Calculated properties

Formula; Symmetry; System; Functional; Lowest optical phonon at the zone centre (negative if imaginary) [cm⁻¹]
C5H3ClN2O2; #1; at 4 GPa; SevenNet-0+D3(BJ) (machine-learned potential); 62.92